DFT results

r2SCAN+D3(BJ)-ATM gives Sr6AsN (C2/m) (-3% uniaxial strain along [100], other dimensions held) a density of states within about 0.2 eV of the Fermi level of 0.765 states/eV per atom, an energy relative to the unstrained cell of 5.679 meV/atom and a uniaxial stress, positive in tension of -1.539 GPa.
MACE-MPA-0 (machine-learned potential) predicts that InAl5P3Sb3 (P3m1, No. 156) has a volume of 25.6 Å³ per atom.
TASK predicts that chalcopyrite ZnSiSb2 has a mean electron mass of 0.18 electron masses.
PET-OMAD-S (machine-learned potential) gives YAu4CuGa2 (P4/mmm, No. 123) an elastic constant C44 of 26.75 GPa, a Poisson's ratio (Hill average) of 0.410, a longitudinal speed of sound in a polycrystal of 3.253 km/s, a transverse speed of sound in a polycrystal of 1.269 km/s and an elastic Debye temperature of 165.6 K.
PET-OMat-S+D3(BJ) (machine-learned potential) gives AlSe2 (C2/m, No. 12) a volume of 22.1 Å³ per atom.
HISS gives WNi2 (Cmcm, No. 63) a volume of 11.8 Å³ per atom.
DFT (PBEsol) gives HfMo (Cmme) a volume of 18.0 Å³ per atom.
DFT (r2SCAN) gives AgHgPO4 (Pc) a density of 6.129 g/cm³, a mean distance to the nearest neighbour of 1.726 Å, a lattice constant b of 6.091 Å, a lattice constant c of 8.373 Å, a β of the conventional cell of 129.0 ° and a mean distance from the O site to its first shell of neighbours of 1.548 Å.
MACE-MPA-0 (machine-learned potential) predicts that Ba2SnNbO6 (Fm-3m, No. 225) has a lowest optical phonon at the zone centre (negative if imaginary) of 46.83 cm⁻¹.
rVV10 gives KSnFI2 (P2_1/m, No. 11) ((001) in-plane biaxial strain of -1.5%) a volume of 31.8 Å³ per atom.
SevenNet-0 (machine-learned potential) predicts that Li2HgGeTe4 (I-42m, No. 121) has an elastic constant C44 of 7.10 GPa, a Poisson's ratio (Hill average) of 0.354, a longitudinal speed of sound in a polycrystal of 2.510 km/s, a transverse speed of sound in a polycrystal of 1.194 km/s and an elastic Debye temperature of 126.2 K.
PET-OMat-S+D3(BJ) (machine-learned potential) gives Sn3Pt2S8Se2 (P3m1, No. 156) a shear modulus (Hill average) of 26.75 GPa, a Young's modulus (Hill average) of 66.57 GPa, an elastic constant C11 of 147.4 GPa, an elastic constant C12 of 44.27 GPa, an elastic constant C13 of 24.48 GPa and an elastic constant C33 of 30.34 GPa.